Computed values

RhF$_{6}$(ads) → RhF$_{5}$(ads) + F(ads) on Rh(111) at a Zn precoverage of 15.9 nm⁻², 1.01 nm² surface supercell by harmonic transition-state theory on rev-vdW-DF2 (remark: this method missed its lab check on clean surfaces' barriers; it may split as it lands; may be too fast, as any rise to the separated fragments isn't counted; further bonds break past the saddle) -> log10 of the forward rate coefficient in s⁻¹ at 200 °C 10.8, log10 of the forward rate coefficient in s⁻¹ at 300 °C 11.3, log10 of the forward rate coefficient in s⁻¹ at 400 °C 11.6
Ru(c-C(CHCH$_{3}$)CHCHCHCH)* → Ru* + c-C(CHCH$_{3}$)CHCHCHCH* on Ru(10-11) by harmonic transition-state theory on RPBE//rev-vdW-DF2 (remark: an adsorbate's ring lies on the surface, and has nearly left its metal) -> log10 of the forward rate coefficient in s⁻¹ at 200 °C 7.8, log10 of the forward rate coefficient in s⁻¹ at 300 °C 8.7, log10 of the forward rate coefficient in s⁻¹ at 400 °C 9.3
the reaction NiCp(NO)* → Ni(cyclo[CCHCHCHCH])(NO)* + H* on Al/Ni-terminated NiAl(110) precovered with 12.8 Al per nm², 0.94 nm² cell by harmonic transition-state theory on rev-vdW-DF2 (remark: this method missed its lab check on clean surfaces' barriers; the surface itself rearranges; the barrier may be too low, as DFT didn't follow the whole path; may be too fast, as any rise to the separated fragments isn't counted) -> log10 of the forward rate coefficient in s⁻¹ at 200 °C -3.4, log10 of the forward rate coefficient in s⁻¹ at 300 °C -0.6, log10 of the forward rate coefficient in s⁻¹ at 400 °C 1.4, log10 of the reactive sticking coefficient at 300 °C 0.0
the reaction MoH2Cp2* → MoH2(Cp)* + (Cp)* on Mo(110) by harmonic transition-state theory on r2SCAN+rVV10//rev-vdW-DF2 (remark: the same calculation in rev-vdW-DF2 missed its lab check on barriers; an adsorbate's ring lies on the surface, and has nearly left its metal; it probably has a faster way to split) -> log10 of the forward rate coefficient in s⁻¹ at 200 °C 10.0, log10 of the forward rate coefficient in s⁻¹ at 300 °C 10.6, log10 of the forward rate coefficient in s⁻¹ at 400 °C 11.0
reaction CHC* → CH* + C* on Al/Cu-terminated η2-CuAl(001) (axes b < c < a) by harmonic transition-state theory on optB88-vdW//rev-vdW-DF2 (remark: the same calculation in rev-vdW-DF2 missed its lab check on barriers; the surface itself rearranges) -> log10 of the forward rate coefficient in s⁻¹ at 200 °C -6.6, log10 of the forward rate coefficient in s⁻¹ at 300 °C -3.4, log10 of the forward rate coefficient in s⁻¹ at 400 °C -1.1, log10 of the reverse reaction rate per site in s⁻¹ at unit coverages and 300 °C -1.1
reaction CH$_{3}$CH* + O* → CH$_{3}$C* + OH* on the Ir(100) surface by harmonic transition-state theory on rev-vdW-DF2 (remark: this method missed its lab check on barriers; a lower minimum lies just before the saddle) -> log10(k$_{f}$/s⁻¹) at 200 °C, per site at unit coverages 10.0, log10(k$_{f}$/s⁻¹) at 300 °C, per site at unit coverages 10.5, log10(k$_{f}$/s⁻¹) at 400 °C, per site at unit coverages 10.8
reaction CH4* → CH3* + H* on Si-terminated tetragonal MoSi2(112) precovered with 6.5 CH3 per nm², 1.24 nm² surface supercell by harmonic transition-state theory on rev-vdW-DF2 (remark: this method missed its lab check on clean surfaces' barriers; the surface itself rearranges; the layer has a lower arrangement that the search missed; may include a further rebuilding of the surface) -> log10 of the forward rate coefficient in s⁻¹ at 200 °C -9.9, log10 of the forward rate coefficient in s⁻¹ at 300 °C -6.4, log10 of the forward rate coefficient in s⁻¹ at 400 °C -3.9
reaction Ni(dmap)* → Ni* + dmap* on Al-terminated Ni2Al3(10-11), dmap: 1-dimethylamino-2-propoxide by harmonic transition-state theory on rev-vdW-DF2 (remark: this method missed its lab check on barriers; an earlier saddle may be higher) -> log10 of the forward rate coefficient in s⁻¹ at 200 °C 4.0, log10 of the forward rate coefficient in s⁻¹ at 300 °C 5.5, log10 of the forward rate coefficient in s⁻¹ at 400 °C 6.5, log10 of the reverse reaction rate per site in s⁻¹ at unit coverages and 300 °C 7.5
reaction Rh(PF3)* → Rh* + PF3* on Al/Rh-terminated RhAl(110) precovered with 11.9 Al per nm², 1.01 nm² surface supercell by harmonic transition-state theory on RPBE//rev-vdW-DF2 -> log10 of the forward rate coefficient in s⁻¹ at 200 °C 7.1, log10 of the forward rate coefficient in s⁻¹ at 300 °C 8.2, log10 of the forward rate coefficient in s⁻¹ at 400 °C 9.0, log10 of the reverse reaction rate per site in s⁻¹ at unit coverages and 300 °C 12.4
Al(C₂H₅)Cl₂* fragmentation step giving AlCl₂* + C₂H₅* on a RuAl(110) slab with an Al/Ru mixed termination by harmonic transition-state theory on optB88-vdW//rev-vdW-DF2 (remark: the same calculation in rev-vdW-DF2 missed its lab check on barriers) -> log10 of the forward rate coefficient in s⁻¹ at 200 °C 8.1, log10 of the forward rate coefficient in s⁻¹ at 300 °C 9.0, log10 of the forward rate coefficient in s⁻¹ at 400 °C 9.6, log10 of the reverse reaction rate per site in s⁻¹ at unit coverages and 300 °C 10.5, log10 of the reactive sticking coefficient at 300 °C 0.0
the reaction SiH3CH2CHCH2* → CH2CHCH2* + SiH3* on Co/Si-terminated CoSi2(110) by harmonic transition-state theory on optB88-vdW//rev-vdW-DF2 (remark: the same calculation in rev-vdW-DF2 missed its lab check on barriers; the path may rise further; it probably has a faster way to split; only an estimate, as no saddle converged) -> log10 of the forward rate coefficient in s⁻¹ at 200 °C -0.4, log10 of the forward rate coefficient in s⁻¹ at 300 °C 1.7, log10 of the forward rate coefficient in s⁻¹ at 400 °C 3.3, log10 of the reverse reaction rate per site in s⁻¹ at unit coverages and 300 °C -0.4, log10 of the reactive sticking coefficient at 300 °C -4.0
HfNBr$_{3}$* + H* → HfNBr$_{2}$* + HBr* step on the (100) surface of HfN with mixed Hf/N termination by harmonic transition-state theory on RPBE//rev-vdW-DF2 (remark: freeing the products takes more than this barrier; a much lower path may exist; the path's real top is probably higher; only an estimate, as no saddle converged; a reactant or product has no intact minimum) -> log10(k$_{f}$/s⁻¹) at 200 °C, per site at unit coverages -16.7, log10(k$_{f}$/s⁻¹) at 300 °C, per site at unit coverages -11.4, log10(k$_{f}$/s⁻¹) at 400 °C, per site at unit coverages -7.8